{"formula": "OsAl", "sg": "#221", "case": "phosphorus trapped by the osmium vacancy, P coordinated by 7 Os and 4 Al, one Al displaced from its lattice site onto the Os sublattice", "xc": "r²SCAN", "nearest P–Os separation [angstrom]": 2.36, "nearest P–Al separation [angstrom]": 2.72, "off-center displacement of P from the vacancy at the nearest ideal Al site [angstrom]": 0.20}